Calculated properties

compound, case, method, remark, initial-state In 1s core-level binding energy shift relative to the In average in the defect-free film [eV], "initial-state contribution to the In 1s binding energy shift, referenced to the same atom with no defect present [eV]"
a-InZnO (In:Zn = 5:1), "In atom (bonded to 5 O; 3.22 Å from the defect) at an O vacancy holding one H (charge +1; as H on metal; the missing O was bonded to 2 In and 1 Zn; nearest metals Zn at 1.9 Å, In at 2.2 Å, In at 2.5 Å, Zn at 3.2 Å and In at 3.2 Å)", r²SCAN, "not checked against measurements; a learned potential made the glass; without the cell's charged background, about 0.2 eV higher per unit of positive charge; with the core hole its sign may differ", 0.42, 0.01
a-InZnO (In:Zn = 2:1), "In atom (neighbours O at 2.08, 2.10, 2.21, 2.22, 2.30 and 2.33 Å; nearest metal Zn at 2.97 Å; 2.53 Å from the defect) at an O vacancy (charge +2; the missing O was bonded to 3 In and 1 Zn; nearest metals In at 2.0 Å, Zn at 2.4 Å, In at 2.5 Å, In at 2.6 Å and Zn at 3.2 Å)", r²SCAN, "not checked against measurements; a learned potential made the glass; without the cell's charged background, about 0.2 eV higher per unit of positive charge; with the core hole its sign may differ", 0.20, 0.44
amorphous InGaZnO4, "In atom (bonded to 6 O; 3.23 Å from the defect) at an O vacancy with one H 4.1 Å away (charge -1; as H on metal; the missing O was bonded to 2 Ga and 1 Zn; the metals nearest to the vacant site are In at 2.0 Å, In at 2.1 Å, In at 2.4 Å, Ga at 2.8 Å and Ga at 3.5 Å)", r²SCAN, "not checked against measurements; a learned potential made the glass; it may ionize in a larger cell; metals trap two of the electrons, and in HSE06 such forms are almost never as stable as charge +1; without the cell's charged background, about 0.2 eV higher per unit of positive charge; with the core hole its sign may differ", -0.41, -0.20
amorphous In-Ga oxide (In:Ga = 2:1), "In atom (bonded to 5 O; 3.64 Å from the defect) at interstitial H (charge -1; as H on metal; nearest metals Ga at 1.7 Å, In at 1.9 Å, Ga at 3.0 Å, In at 3.2 Å and In at 3.4 Å)", r²SCAN, "not checked against measurements; a learned potential made the glass; the structure isn't a minimum in HSE06; usually not the lowest form at this charge; without the cell's charged background, about 0.2 eV higher per unit of positive charge; with the core hole its sign may differ", -0.04, -0.12
"amorphous mixed oxide of indium, gallium and zinc in the atomic proportions 3:2:1", "In atom (bonded to 5 O; to 6 O without the defect; 2.46 Å from the defect) at an O vacancy holding one H (charge +1; as H on metal; the missing O was bonded to 1 In, 1 Ga and 2 Zn; nearest metals Ga at 1.9 Å, Zn at 2.3 Å, In at 2.5 Å, Zn at 2.6 Å and Ga at 3.2 Å)", r²SCAN, "not checked against measurements; a learned potential made the glass; includes a lasting rearrangement of the glass; without the cell's charged background, about 0.2 eV higher per unit of positive charge; with the core hole its sign may differ", -0.04, 0.26
"amorphous mixed oxide of indium, gallium and zinc in the atomic proportions 4:1:1", "In atom (bonded to 6 O; 3.62 Å from the defect) at an O vacancy (charge +2; the missing O was bonded to 3 In; nearest metals In at 2.3 Å, In at 2.4 Å, In at 2.8 Å, In at 3.6 Å and In at 3.6 Å)", r²SCAN, "not checked against measurements; a learned potential made the glass; includes a lasting rearrangement of the glass; without the cell's charged background, about 0.2 eV higher per unit of positive charge; with the core hole its sign may differ", -0.25, 0.27